Simulation summary

amorphous HfO2 with 6.7 OH per nm², (cyclopentadienyl)tris(dimethylamido)zirconium adsorbed on a full inhibitor layer of butanethiol (bound by BuSH + OH* → C4H9S* + H2O; 3.3 per nm²), less one molecule per cell,, 1.19 nm² cell, gas at 10 Pa by transition-state theory on rev-vdW-DF2//r2SCAN+rVV10 (remark: not checked against measurements; one patch of a glass that a learned potential made; with estimated vibrations) → log10(equilibrium coverage) of the molecularly adsorbed species at 250 °C, as a fraction of sites and with reactions neglected -7.2